Calculated properties

Q: What does r²SCAN+rVV10 give for C13H16N2O3Pd (P-1)?
A: The electrons per atom (filled shells, N 2p) is 3.6, the band centre from the valence band top (filled shells, N 2p) is -5.58 eV, the electrons per atom (filled shells, H 1s) is 0.6, the band centre from the valence band top (filled shells, H 1s) is -5.78 eV, the electrons per atom (filled shells, Pd 4d) is 8.7 and the band centre from the valence band top (filled shells, Pd 4d) is -1.66 eV.